DFT results

| formula | symmetry | theory | result |
|---|---|---|---|
| Er5Mg24 | I-43m | DFT-r2SCAN | interband ε_2 at 0.5 eV 136; interband ε_2 at 0.75 eV 82; interband ε_2 at 1 eV 42; interband ε_2 at 1.25 eV 34; interband ε_2 at 1.5 eV 28; interband ε_2 at 2 eV 15 |
| Sc₂MnPtC | No. 123 | DFT-r2SCAN | interband ε_2 at 3 eV 12; interband ε_2 at 5 eV 8.1 |